With HISS, we obtain for a nearest-neighbor N_O–H_i pair in α-quartz silicon(IV) oxide (total magnetic moment 1 μB for q = +1 and 0 μB for q = 0) a configuration coordinate displacement ΔQ for the +1/0 transition of 1.97 amu^½ Å and a max. atomic displacement, +1/0 of 0.19 Å. Calculations on an O atom (bonded to C, and to Ru of the surface; accepting an H bond from O) of intact adsorbed 2,2,6,6-tetramethyl-3,5-heptanedione (enol) on Ru(0001)-(2×2) with 0.25 ML of O in hcp sites (surface coverage 0.57 nm⁻²) with PBEsol ΔSCF on r2SCAN+rVV10 geometries (remark: not checked against measurements) yield a core-level O 1s binding-energy shift (relative to O bonded to C in gaseous Hthd, after adding the adsorbate-free surface's work function) of -0.48 eV. Calculations on the etch step (*C)2(*CH)CH + H2O(g) → (*C)2(*CH)C(OH) + H2(g) (H2O replacing H) on (2×1)-reconstructed diamond(100) surface, each dimer carbon bonded to a single H (1.01 nm² supercell) with HSE06-D3(BJ)//r2SCAN+rVV10 with a CCSD(T) cluster correction (remark: not checked against measurements) yield an E_ads = E(surface + reactant) − E(surface) − E(reactant) of -0.10 eV, an E_rxn (non-interacting products minus non-interacting reactants) of 0.89 eV, an energy change on forming the adsorbed products from the separated reactants of 0.83 eV and an E_des of the gaseous product of 0.07 eV. With r2SCAN+rVV10//rev-vdW-DF2, we obtain for Ir(acac)(CO)2* → Ir(acac)(CO)* + CO* on Ir(211) with 2.2 Si per nm² preadsorbed (1.82 nm² cell, acac: acetylacetonate) (remark: the same calculation in rev-vdW-DF2 missed its lab check on clean surfaces' barriers) an activation energy (E_a) relative to the adsorbed reactant state of 0.06 eV and a transition-state energy relative to the gas-phase reactant of -3.97 eV.